DFT results

HfTe4 (space group P4/mcc), (110) surface, 13.8 Å film by r2SCAN+rVV10 → E_vac − EF 4.6 eV
MgZr(001) (space group P4/nmm), 9.5-Å-thick slab by GGA-PBEsol → DOS within ~0.2 eV of EF 1.395 states/eV per atom
Ag2SnSe2Te (space group Cmc21), (010) surface, 11.3 Å film by GGA-PBEsol → ionization energy 5.2 eV
UMoC2(100) (space group Pnma), 11.2-Å-thick slab by r2SCAN+D3(BJ)-ATM → surface energy γ 3.7 J/m²
Y2ScIn3Se6(010) (space group C2/m), 6.0-Å-thick slab by HISS → electron affinity χ 3.1 eV
Mg2VO4 (space group Fd-3m), Pt-on-Mg substitution, 1 of 8 replaced by GGA-PBEsol → lattice parameter along the a axis 8.400 Å, per-atom volume change ΔV/V0 2.482 %
Ti3Mo2Pt (space group P4/mmm) by GGA-PBEsol → DOS within ~0.2 eV of EF 0.936 states/eV per atom, arithmetic mean of the Voigt and Reuss shear moduli 43.25 GPa, Young's modulus (Voigt–Reuss–Hill average) 120.9 GPa, elastic stiffness constant C11 258.1 GPa, elastic stiffness constant C12 178.2 GPa, elastic stiffness constant C13 147.1 GPa
TaCuGe2 (space group P4/nmm), neutral Cu on the Ta site, cell size N_atoms = 32 by HSE → DOS within ~0.4 eV of EF 0.193 states/eV per atom
ScPtPdNi (space group Pmmm), Au-on-Pd substitution, 1 of 8 replaced by r²SCAN → ΔE_sub 0.2 eV
GaAl6P3As4 (space group C2/m), Mg-on-Al substitution (next to 5 As and 1 P), 1 of 18 replaced by r²SCAN (remark: doubtful: it includes the strain energy of another functional's geometry) → ΔE_sub -0.4 eV
Pd8Al2Sb (space group C2/m), (100) surface, 19.8 Å film by GGA-PBEsol → DOS within ~0.2 eV of EF 0.434 states/eV per atom
CsRb2OsO4 (space group I-4m2), Ir-on-Os substitution, 1 of 4 replaced by r²SCAN → lattice parameter along the a axis 6.616 Å, length of lattice vector c 7.721 Å, mean dopant-site bond length (CN = 4) 1.877 Å, per-atom volume change ΔV/V0 -0.103 %
HfZr2Ag(110) (space group P4/mmm), 11.1-Å-thick slab by HSE12s → E_vac − EF 3.8 eV
Mg2WRh3 (space group P4/mmm), Sn substituting for Mg, 1 in 8 by vdW-DF3-opt1 (remark: doubtful: it includes the strain energy of another functional's geometry) → ΔE_sub -0.6 eV
Heusler Co2MnGa (space group Fm-3m), Fe-on-Co substitution, 1 of 16 replaced by DFT-LDA (remark: doubtful) → DOS within ~0.4 eV of EF 0.794 states/eV per atom, spin polarization ratio near the Fermi energy 57.69 %, net spin magnetic moment per cell 31.46 μB, highest spin moment of any atom 2.650 μB
PtPdAgGa (space group P4mm), neutral Ga vacancy, 32 atoms per supercell, pure elements as reference by MS-PBEl (remark: doubtful: it includes the strain energy of another functional's geometry) → defect formation energy 2.1 eV